First-principles data

RuCoNiAl3 (space group P4mm), +2% biaxial strain in the (110) plane, other dimensions held by DFT (r2SCAN) => ⟨d_NN⟩ 2.511 angstrom, distance from nickel to the closest atom in its first coordination shell 2.508 angstrom, first-shell Ni bond distance (max.) 2.957 angstrom